Computed values

## AlF3, recoiling Al atom, α-AlF3 structure, bonded to 6 F, 176-atom cell at 0 K, kicked about 3° off [10-10], 40° from pointing at a bonded neighbour, on a line that passes 1.1 Å from the F atom 1.4 Å ahead
r²SCAN molecular dynamics results
highest kinetic energy reached by any atom except the primary knock-on atom after a recoil of 11.9 eV: 2.4 eV
highest kinetic energy reached by any atom except the primary knock-on atom after a recoil of 14.3 eV: 2.9 eV
highest kinetic energy reached by any atom except the primary knock-on atom after a recoil of 17.2 eV: 3.3 eV
highest kinetic energy reached by any atom except the primary knock-on atom after a recoil of 20.6 eV: 3.8 eV
highest kinetic energy reached by any atom except the primary knock-on atom after a recoil of 24.8 eV: 4.3 eV
highest kinetic energy reached by any atom except the primary knock-on atom after a recoil of 29.7 eV: 4.8 eV

## H/Si(100)-(2×1) at 1 ML coverage (one H on each dimerized Si), band of the symmetric N-C stretch of CH2 bonded to C and N (mixed with the C-C stretch of CH3 bonded to C; rock of CH3 bonded to C; the higher in wavenumber of 2 such; one mode per cell) at the reacting site after the step Si-H* + Hf(NEt2)4 → Si-Hf(NEt2)3* + HNEt2, cell covering 1.2 square nanometres
r²SCAN+rVV10 results
remark: the product may have lower forms
average bond length for the stretching mode: 1.461 Å
longitudinal interatomic force constant (Cartesian IFC) of the bond: 17.7 eV/Å²
assigned motion's contribution to the vibrational band: 26 %

## transition structure for formation of SiH2ClCH3 and SiH3CH3 via gas-phase ligand exchange of SiHCl(CH3)2 with SiH4, S = 0 pathway
ωB97X-D3(BJ) results
length of the forming Si–C bond: 2.06 Å
Mayer bond order of the developing silicon–carbon bond: 0.64

## ZrO2(-111) (monoclinic, hydroxylated, bridging OH at 4.5 nm⁻²), N atom (bonded to 2 C and Zr, and to Zr of the surface; one of 2 alike) of intact adsorbed ZrCp(NMe2)3, adsorbed at a surface density of 0.75 × 10¹⁴ per cm²
HSE06 ΔSCF on r²SCAN+rVV10 geometries results
remark: its lab check passed, but had no case like this; partly dissociated, with a bond stretched by over 18%; a bond of the surface opens
N 1s core ionization energy (relative to the vacuum level of the surface with no adsorbate, calibrated using one experimental peak): 402.56 eV

## the aqueous cleavage of the Si-O bond of SiF3-OH by water (helped by H3PO4), 3 further explicit waters, etchant at 1 mol/L, associative path
PBE0-D3(BJ)/SMD//B3LYP-D4 results
remark: this method missed its lab check
Gibbs free energy of association of the separated reactants into the reactant complex at 25 °C: 2.0 kJ/mol
relative Gibbs energy of TS1 (Si-O formation, 25 °C, separated reactants taken as zero): 36.6 kJ/mol
Gibbs free energy at 25 °C of adduct intermediate Int1 referenced to the infinitely separated reactants: 14.8 kJ/mol
relative Gibbs energy of TS2 (2 H transfers, 25 °C, separated reactants = 0): 15.5 kJ/mol
Gibbs free energy of the second intermediate (adduct) relative to the separated reactants at 25 °C: 6.2 kJ/mol
Gibbs free energy change for forming the third intermediate (adduct) from the isolated reactants at 25 °C: 14.5 kJ/mol

## SiH3CH3* → SiH2CH3* + H* on the Si-terminated tetragonal MoSi2(112) surface with 4.0 PF3/nm² preadsorbed, 1.24 nm² of surface per periodic cell
harmonic transition-state theory on rev-vdW-DF2 results
remark: this method missed its lab check on clean surfaces' barriers; the layer has a lower arrangement that the search missed; the surface itself rearranges; counts from the reactant's rearranged layer; the top may be too high, as its layer is in a higher form than the reactant's; the search may have missed a lower arrangement of the layer; only an estimate, as no saddle converged
log10 of the probability of reaction per impinging gas molecule at 300 °C, provided the layer does not block it: -7.3

## quartz (silicon(IV) oxide) (P3221), Na interstitial paired with O-site N, charge +1, spin 1/2, about C1 symmetry, nucleus: N with 2 Si at 1.72 to 1.73 Å and 1 Na at 2.43 Å, part of the defect and with the most spin
DD-PBE0 on HSE06 geometries results
a_iso(¹⁴N): 28.4 MHz
¹⁴N anisotropic hyperfine constant b (A∥ = a + 2b): 40.6 MHz
e²Qq/h (¹⁴N): 5.78 MHz
spin-up minus spin-down electron count in the atom's Voronoi cell: 0.903 electrons

## hafnium(IV) silicate (HfSiO4) (I41/amd), O vacancy paired with Hf-site La, charge -2, spin 1/2, about Cs symmetry, nucleus: La with 7 O at 2.32 to 2.62 Å, part of the defect, 3.41 Å from the atom with the most spin
r²SCAN on HSE06 geometries results
spin-up minus spin-down electron count in the atom's Voronoi cell: 0.177 electrons

## dissociation of adsorbed Rh(PF3) into adsorbed Rh and adsorbed PF3 on the Rh(111) surface at an initial phosphorus coverage of 6.0 atoms/nm², 1.01 nm² of surface per periodic cell
harmonic transition-state theory on RPBE//rev-vdW-DF2 results
remark: the surface itself rearranges; the barrier may be too high, as the path starts above the reactants' lowest state
300 °C reverse rate constant per site at unit coverages, log10(k/s⁻¹): 4.6

## In-Ga-Zn oxide (amorphous, 1:3:6 metal atomic ratio), O atom (bonded to 1 Ga and 3 Zn; 3.99 Å from the defect) at interstitial H (charge -1; as a hydroxyl; nearest metals Zn at 2.4 Å, Ga at 2.4 Å, Zn at 2.5 Å, Zn at 2.6 Å and Ga at 2.6 Å)
LAK on r²SCAN geometries results
remark: such values missed their lab check; a learned potential made the glass; metals trap two of the electrons, and in HSE06 such forms are almost never as stable as charge +1; includes a lasting rearrangement of the glass
¹⁷O QCC (C_Q): 2.21 MHz

## the reaction Ni(EtCp)2* → Ni(cyclo[C(CHCH3)CHCHCHCH])(EtCp)* + H* on Ni/Si-terminated NiSi(111) precovered with 1.3 (EtCp) per nm², 1.54 nm² cell
r²SCAN+rVV10//rev-vdW-DF2 results
remark: the same calculation in rev-vdW-DF2 missed its lab check on clean surfaces' barriers; any barrier to entering the layer is left out
transition-state energy relative to the gas-phase reactant: -0.99 eV

## HfN (Fm-3m), Ir on N's site, rich limits set by the pure elements or spontaneous vacancies, ignoring other compounds
optB86b-vdW on r²SCAN geometries results
remark: not checked against measurements
Ir impurity formation energy in the Hf-rich limit, referenced to bulk Ir: 3.28 eV
Ir impurity formation energy in the N-rich limit, referenced to bulk Ir: 4.94 eV

## transition state in the aqueous oxidation of the Ge-Ge bond of Ge(OGeH3)(GeH3)2-GeH3 (a cluster model of germanium under its native oxide) by H2O2, 3 further explicit waters, etchant at 1 mol/L, one-step oxidation; at this point: 2 Ge-O bonds form, Ge-Ge breaks and O-O breaks
ωB97M-V/SMD//B3LYP-D4 results
Wiberg bond index (WBI) for the Ge-Ge bond to the departing group: 0.74
IAO partial charge of the central Ge: 0.55 e
IAO-derived partial atomic charge on the Ge being displaced: 0.29 e
Wiberg bond order of the Ge–O bond being formed: 0.36

## oxidative addition reaction Rh(CH2CHCH2)(CO)2 + SiHCl3 → RhH(CH2CHCH2)(SiCl3)(CO)2 in the gas phase
r²SCAN-D4//ωB97X-D3(BJ) results
remark: the same calculation in ωB97M-V missed its lab check on transition metals' reaction enthalpies; a species has a lower, rearranged form
298 K reaction enthalpy: -45.6 kJ/mol

## a-InGaZnO4 at a low density of 5.53 g/cm³, In atom (neighbours O at 2.09, 2.12, 2.13, 2.16 and 2.26 Å; H at 2.34 Å; nearest metal Ga at 3.02 Å; 2.34 Å from the defect) at an O vacancy holding one H (charge 0; as H on metal; the missing O was bonded to 2 In, 1 Ga and 1 Zn; nearest metals Ga at 1.8 Å, In at 2.0 Å, In at 2.5 Å, Zn at 2.6 Å and In at 3.2 Å)
HSE06 on r²SCAN geometries results
remark: not checked against measurements; a learned potential made the glass; this method's Ga and In couplings were 30 to 70% too small in two measured radicals; the isotropic part lacks core polarization; this form is never the stable one in HSE06
isotropic hyperfine constant A_iso of ¹¹⁵In: 65.8 MHz
principal value of A(¹¹⁵In) with the smallest magnitude: 60.9 MHz
intermediate-magnitude principal value of the ¹¹⁵In hyperfine tensor: 61.3 MHz
largest-magnitude eigenvalue of the In-115 hyperfine matrix: 75.3 MHz

## Ga–O bond cleavage in GaCl2(H2O)-OGa(OH)2(H2O) (a cluster model of Ga2O3) by HF2⁻ in aqueous solution, plus 3 explicit H2O, etchant conc. 1 M, route beginning with attachment of the incoming group to the metal
LC-ωPBE-D3(BJ)/SMD//B3LYP-D4 results
remark: this method missed its lab check; includes the metal's uptake of water; the metal may hold too few waters; forms with a further bridge, which can be much lower, were left out
ΔG of the product complex vs. separated reactants (25 °C): -7.6 kJ/mol

## short-circuited TiB2(0001)/HfO2(001)/TiB2(0001) capacitor with a polar Pca2_1 film and Ti-terminated electrodes, t = 8 cation planes, TiB2 (AlB2 type) strained to film, abrupt, single-domain, P relative to Fm-3m fluorite, planes numbered along +P
r²SCAN+rVV10 results
remark: not checked against measurements
layer-resolved density of states at EF for cation layer 1: 0.13 per eV per cation
layer-resolved density of states at EF for cation layer 2: 0.0085 per eV per cation
layer-resolved density of states at EF for cation layer 3: 0.00062 per eV per cation
layer-resolved density of states at EF for cation layer 4: 0.00019 per eV per cation
layer-resolved density of states at EF for cation layer 5: 0.00083 per eV per cation
layer-resolved density of states at EF for cation layer 6: 0.013 per eV per cation

## amorphous indium-gallium oxide (3:1 In:Ga), mean spectrum of 8 random O atoms, no defects, quench #8, broadening = 1 eV, energy calibrated to expt. ZnO peak
LAK with a full core hole on r²SCAN geometries results
remark: not checked against measurements; a learned potential made the glass
O K-edge XAS peak cross-section (1st of 2 peaks): 0.91 Mb
absolute height of the 2nd of 2 peaks in the oxygen K-edge absorption spectrum: 0.72 Mb

## beta-carborundum, Si vacancy paired with Si-site P, 3C polytype, charge 0, spin 3/2, about Cs symmetry, nucleus: Si with 4 C at 1.84 to 1.90 Å, 1.84 Å from the atom with the most spin
HSE results
spin-up minus spin-down electron count in the atom's Voronoi cell: 0.010 electrons
s-orbital spin population in the atom's PAW sphere: -0.003 electrons
local p-channel spin population (PAW-sphere projection): -0.007 electrons
d-orbital spin population in the atom's PAW sphere: 0.011 electrons

## monoclinic (P21/c) Hf0.5Zr0.5O2 with Al on 3.12% of the cation sites, Gd on 3.12% of the cation sites and compensating vacancies on 1.56% of the O sites, stress-free, one quasi-random Hf15Zr15AlGdO63 cell
GGA-PBEsol results
remark: not checked against measurements
smallest pseudocubic lattice constant: 5.124 Å
intermediate axis length of the pseudocubic unit cell: 5.189 Å
maximum pseudocubic lattice parameter: 5.274 Å

## crystalline LaCl3 (P63/m), etch reaction LaCl3(s) + 3 C2H6(g) → La(C2H5)3(g) + 3 HCl(g)
RPBE//r²SCAN+rVV10 results
remark: only r2SCAN+rVV10 has a lab check's verdict
overall ΔE per removed atom: 9.64 eV

## one Si atom replacing C in the vicinity of the SiO2/4H-SiC(1-100) interface, 0.7 Å into the 4H-SiC from interface 1, at a site bonded to 4 Si, Fermi level at the VBM of 4H-SiC, against Si and graphite
HSE results
remark: one site in one model; includes a wider rearrangement of the stack; a charge may be bound only by the small cell; not checked against measurements
formation energy, charge state 0: 3.52 eV

## freestanding (110)-oriented rutile TiO2 (P42/mnm) film 6 cation layers thick, 2×1 supercell, non-passivated, 1 Al_Ti and 1 F_O in each 38 Å² cell, dopants placed in the outermost cation layer
one-shot HSE06 on r²SCAN+rVV10 orbitals and geometries results
remark: not checked against measurements; one-shot gaps come out too wide in this compound; the k-mesh can miss a band edge
electron affinity of the surface near the dopants: 4.29 eV
electron affinity of the far surface: 4.37 eV
calculated band gap (counting any surface states): 3.9 eV

## amorphous In-Ga oxide (In:Ga = 1:2), O atom (bonded to 4 Ga; 2.73 Å from the defect) at an O vacancy (charge +2; the missing O was bonded to 1 In and 2 Ga; nearest metals Ga at 1.7 Å, Ga at 2.0 Å, In at 2.5 Å, Ga at 3.0 Å and Ga at 3.0 Å)
LAK on r²SCAN geometries results
remark: such values missed their lab check; a learned potential made the glass
¹⁷O QCC (C_Q): -2.89 MHz